Computed values

r²SCAN+rVV10 predicts that NaC₂H (Pbcm, No. 57) has a calculated E_gap of 0.00 eV.
r²SCAN gives ScZr3C2 (P2/m) a density ρ of 5.44 g/cm^3, a decomposition energy (negative if stable) of 45 meV/atom, an atomisation energy per atom of 6.75 eV atom⁻¹ and a N(EF) of 0.47 per eV per atom.
HSE06+D3 gives GaLiCs₂As₂ (Cmce, No. 64) a calculated E_gap of 1.41 eV.
r²SCAN gives VBa₄N₄ (P1̄, No. 2) a total magnetic moment per atom of 0.00 μB/atom.
r²SCANh predicts that strontium ferrate(VI) (SrFeO₄) (P2₁/c, No. 14) has a calculated E_gap of 2.73 eV.
a search for hops corrected in HSE06 (with a learned potential, which alone relaxed some or all structures) gives Na2MgCl4 (Fd-3m) (ion: Mg, by: vacancy, directions: 1) a Mg vacancy migration barrier along the lowest-energy path (HSE06) of 0.48 eV.
r²SCAN predicts that Pb₃Zr₈C₇ (P3̄m1, No. 164) has a density ρ of 8.09 g/cm^3, a decomposition energy (negative if stable) of 32 meV/atom, an atomisation energy per atom of 6.78 eV atom⁻¹ and a N(EF) of 0.28 per eV per atom.
HSE predicts that In17CmAs6Se36 (P1) has a calculated E_gap of 1.45 eV.